DFT results

C14H4S12 (P-1), (001) in-plane biaxial strain of -3% / DFT (r2SCAN) / m_e*: 2.42 m₀
AlGa3S4Br4 (Cm), using the AlGa3S4I4 cell parameters / HSE06+D3 / m_e*: 0.45 m₀
zincblende InP (F-43m), +2.25% [001]/[110] shear strain / DFT-PBEsol / m_e*: 0.05 m₀; vs experiment: unstrained InP (zincblende, F-43m): electron mass 0.077 m_e (300 K)
SiGe5N8 (Pm) / mBJ / m_e*: 0.33 m₀